DFT results

r²SCAN molecular dynamics predicts that one impact of a neutral 25 eV Ar atom on initially bare monoclinic HfO2(-111), after adding 10.7 HF per nm² (incident along the normal, on a line that passes 1.26 Å from H 0.3 Å below the top and 1.79 Å from F 0.2 Å below the top, slab at 0 K, depths below the host's highest atom, negative above it) (remark: the total energy wasn't well conserved; one trajectory, not a mean) has an instantaneous projectile kinetic energy (t = 35.8 fs) of 9.26 eV, an instantaneous projectile kinetic energy (t = 44.8 fs) of 2.52 eV, an instantaneous projectile kinetic energy (t = 84.7 fs) of 2.44 eV, an instantaneous projectile kinetic energy (t = 118.7 fs) of 3.04 eV, an instantaneous projectile kinetic energy (t = 134.4 fs) of 3.08 eV and an instantaneous projectile kinetic energy (t = 166.2 fs) of 3.10 eV.

HSE06 hybrid DFT predicts that the point defect Ti_Mg in rock-salt magnesia (charge 0, spin 1, about C2h symmetry, nucleus: Ti with 6 O at 2.14 to 2.19 Å, part of the defect and with the most spin) (remark: not checked against measurements) has a ⁴⁷Ti quadrupolar coupling constant of -37.2 MHz and a quadrupole asymmetry parameter of 0.30.

r²SCAN+rVV10 gives the reaction SiCl2(g) + H* → SiHCl2* (insertion in a surface bond) at a surface Ge atom on Ge(111) surface covered with adsorbed hydrogen (1.25 nm² cell) (remark: not checked against measurements) an E_ads before reaction (negative = bound) of -0.52 eV and a reaction energy from separated reactants to product of -2.11 eV.

r²SCAN+rVV10 predicts that the band of the N-H stretch of hydrogen-bonded NH2 bonded to Si (the higher in wavenumber of 2 such; one mode per cell) at the reacting site after the step N-HfCl(NH2)2* + NH3 → N-Hf(NH2)3* + HCl (earlier: HfCl4 binds at N-H and loses Cl as HCl, then NH3 replaces the grafted group's Cl with NH2, releasing HCl (twice)) on β-Si3N4(0001) with 6.0 NH2/nm² and 6.0 NH/nm² (1.5 nm² cell) (remark: not checked against measurements; the product may have lower forms) has an IIR per cell (E ⊥ surface) of 28 km/mol.